Simulation summary

Q: What does GGA-PBE give for HfZrGe2O8 (Pm)?
A: The mean distance from the Ge site to its 6 nearest neighbours is 1.956 Å.